DFT results

Within rMS-RPBEl, YW4O12 [I4/mmm, #139] is found to have a density of states within about 0.4 eV of the Fermi level of 0.206 states/eV per atom.
Within r2SCAN+D3(BJ)-ATM, Mg2SnO4 [Pbam, #55] is found to have a volume of 11.0 Å³/atom.